Simulation summary

the gas-phase dissociative electron attachment e⁻ + Hnacnac → CH3NC(CH3)CHC(CH3)NH + CH3⁻ (parent molecule: N,N'-dimethyl-2,4-pentanediimine (enamine)) was studied in ωB97M-V//ωB97X-D3(BJ) (remark: not checked against measurements), where its thermodynamic threshold energy at 0 K equals 3.07 eV.